First-principles data

r2SCAN meta-GGA predicts that Cd at the Σ5 (210)[001] symmetric tilt grain boundary in fcc Al (one solute atom per 0.89 nm²) (remark: only its sign was checked against measurements) has a Rice-Wang change in the work of separation per solute atom (negative if embrittling) (solute left where the cleavage finds it) of -0.31 eV and a change in the work of separation per area (solute left where the cleavage finds it) of -0.06 J/m².

scalar-relativistic r²SCAN gives an isolated neutral Ne–Re atom pair (lowest electronic state found, positive when Re carries the partial positive charge) a dipole moment (2 Å apart) of -2.37 D, a dipole moment (2.2 Å apart) of -1.78 D, a dipole moment (2.4 Å apart) of -1.34 D, a dipole moment (2.6 Å apart) of -0.99 D, a dipole moment (2.8 Å apart) of -0.72 D and a dipole moment (3 Å apart) of -0.51 D.

RPBE//r²SCAN+rVV10 predicts that the reaction O-H* + AlMe2(OiPr) → O-AlMe(OiPr)* + CH4 (first ligand exchange) on m-ZrO2(001) surface hydroxylated with 7.5 bridge-bonded OH per nm² (periodic surface cell, 1.07 nm²) (remark: r2SCAN+rVV10 missed its lab check on barriers) has an activation barrier (from the adsorbed state) of 0.60 eV, a transition-state energy (relative to the separated reactants) of -0.04 eV and a reverse barrier (from the adsorbed products) of 1.31 eV.

rev-vdW-DF2 predicts that Al(CH3)F2 adsorbed on Mo(110) (remark: this method missed its lab check on binding energies; some starts fell apart, so it may be short-lived) has a harmonic free energy of adsorption at 10 Pa (200 °C) of -0.51 eV, a harmonic free energy of adsorption at 10 Pa (300 °C) of -0.25 eV and a harmonic free energy of adsorption at 10 Pa (400 °C) of 0.00 eV.